First-principles data

compound; theory; result
oxygen on the (0001) face of scandium subjected to +2% strain; the mean of r2SCAN and BEEF-vdW; "ΔE_ads(O, θ = 1/4 ML) -6.57 eV; differential O adsorption energy from 1/4 to 1/2 ML -6.51 eV; E_ads(O) from 1/2 to 1 ML -6.40 eV; Δφ(θ = 1/4 ML) 0.04 eV; perpendicular O–substrate stretch at θ = 1/4 ML 258 cm⁻¹; energy of interchanging the first and second layers of the O-covered surface 0.00 eV atom⁻¹"
a Σ11(113) grain boundary in Cu with C in hole 1, in a 3-fold cell; LDA (CP2K, on a learned potential's structure, mesh ang: 28, transmission mesh ang: 130); specific grain boundary resistance 0.444 fΩ m²
O/Os(0001) system after a total O2 exposure of 1000 L at T = 250 K; kinetic Monte Carlo on BEEF-vdW (VASP); oxygen surface coverage 0.70 ML
Ru (10-11) grain boundary with substitutional O at the loose site; LDA (CP2K, on a learned potential's structure, grid ry: 600, mesh ang: 28, transmission mesh ang: 130); specific grain boundary resistance 1.038 fΩ m²
Al impurity occupying Si site 5 in the amorphous Ti0.62Si0.38 contact film on Si (sample 1, neighbouring atoms: 6 Ti and 2 Si); HSE06+SOC; "segregation energy E_seg from the bulk -1.04 eV; change in electron Schottky barrier height 0.041 eV"
boron impurity occupying silicon site 2 in plane 4, surrounded by 4 Si, at an amorphous Ti0.50Si0.50 contact on silicon (sample 10); r2SCAN (VASP, relaxed, k points: 4); "segregation energy E_seg from the bulk -0.37 eV; change in electron Schottky barrier height 0.812 eV; dopant-induced volume change -11.1 Å³"
Σ5(310) GB (form II) in Cu with C_i in void 2 and O_Cu at the large-volume site; PET-MAD (a learned potential); "mean segregation energy ΔE_seg per point defect -0.69 eV; grain boundary energy 0.18 J m⁻²; grain boundary expansion 0.995 angstrom"
chemisorbed oxygen on Nb/Hf(0001) capped with one monolayer of Hf; HSE06 (our DFT code, free layers: 2, k points: 12, layers: 4); ΔE_ads(O, θ = 1/4 ML) -6.50 eV